According to HSE12s, RhAuCd2In2 in P4/mmm has an atomic volume of 22 Å^3/atom.